DFT results

Within PET-OMAD-S+D3(BJ) (machine-learned potential), ScLuTe2BrCl (Pmm2) ((001)-plane biaxial strain: -3%) (remark: without LO-TO splitting) is found to have a top optical phonon of 293 cm⁻¹.